DFT results

Calculations on CrMoN4Ru2 (space group P3m1) with BLYP yield a density of states within about 0.2 eV of the Fermi level of 0.706 states/eV per atom. With GAM, we obtain for Mg3Ti4 (space group I4/mmm) a density of states within about 0.2 eV of the Fermi level of 0.614 states/eV per atom. With r2SCAN, we obtain for PdSi4Ti2Zr (space group Pm) ((010)-plane biaxial strain: +2.4%, cell clamped out of plane) a density of states within about 0.2 eV of the Fermi level of 0.433 states/eV per atom, an energy relative to the unstrained cell of 15.23 meV/atom and a mean in-plane stress, positive in tension of 6.360 GPa. Calculations on GeNi2Si (space group Fm-3m) (at a pressure of 8 GPa) with r2SCAN yield a density of states within about 0.2 eV of the Fermi level of 0.325 states/eV per atom and a mean Fermi velocity of 6.810 10⁵ m/s. Calculations on AgCa4N2Sn (space group Amm2) (uniaxial [001] strain of +2.4%, laterally clamped) with r2SCAN-L yield a density of states within about 0.2 eV of the Fermi level of 0.278 states/eV per atom. Calculations on Lu6STe2 (space group C2/m) with vdW-DF-C09 yield a density of states within about 0.2 eV of the Fermi level of 1.102 states/eV per atom. Calculations on S3Se3SnTi2 (space group P3m1) (-1% axial strain in the [1-100] direction) with LDA yield a density of states within about 0.2 eV of the Fermi level of 0.191 states/eV per atom. With SCAN+rVV10, we obtain for AgCu (space group R-3m) (+0.75% axial strain in the [0001] direction) a density of states within about 0.2 eV of the Fermi level of 0.271 states/eV per atom, a mean Fermi velocity of 12.82 10⁵ m/s, an energy relative to the unstrained cell of 0.297 meV/atom and a uniaxial stress, positive in tension of 1.560 GPa.